With DFT (r2SCAN), we obtain for an O vacancy with added N near the interface of amorphous SiO2 on amorphous InGaZnO4 (6.3 Å into the amorphous InGaZnO4 from interface 2) (remark: one site in one model; shallow levels aren't counted; includes a wider rearrangement of the stack; a more oxidized form may be more stable; its depth differs with its charge) a stable charge with the Fermi level at the VBM of amorphous InGaZnO4 of 5 e and a stable charge with the Fermi level at the CBM of amorphous InGaZnO4 of -1 e.